Calculated properties

r2SCAN predicts that NbB2 on GaN(10-10) has an interface energy per unit area of 1.57 J/m2. r2SCAN predicts that Mg2Cu on a GaN (000-1) substrate has an interface energy per unit area of 1.10 J/m2. r2SCAN gives LaPd3 on BeTe(001) an interface energy per unit area of -0.22 J/m2. r2SCAN gives Cr3Si on a Si (100) substrate, with Mg segregation an interface energy per unit area of 1.69 J/m2. r2SCAN gives AuGa2 on a diamond (110) substrate an interface energy per unit area of 3.81 J/m2. r2SCAN predicts that YB2 on O-terminated diamond(111) has an interface energy per unit area of -5.97 J/m2. r2SCAN gives Fe2CuGe2 on a 6H-SiC (0001) substrate an interface energy per unit area of 1.91 J/m2. r2SCAN predicts that Ti2Pd3 on a β-Ga2O3 (-201) substrate has an interface energy per unit area of -1.51 J/m2. r2SCAN predicts that GdSi2 on a Si (100) substrate, with Be segregation has an interface energy per unit area of 0.67 J/m2. r2SCAN predicts that TaAl3 on an AlGaN2 (0001) substrate has an interface energy per unit area of 1.29 J/m2. r2SCAN gives Ag on a c-BN (001) substrate an interface energy per unit area of 5.73 J/m2. r2SCAN gives TaAl3 on a SiGe (100) substrate an interface energy per unit area of 1.10 J/m2.